Computed values

Crystal & Functional & Remark & Calculated E$_{Tauc}$ [eV] & Refractive index at 633 nm \\
\hline
amorphous 29Al$_2$O$_3$–37.4MgO–18.1HfO$_2$–15.5SiO$_2$ (mol%) & r2SCAN with HSE06's shift & a learned potential made the glass & 5.846 & 1.718 \\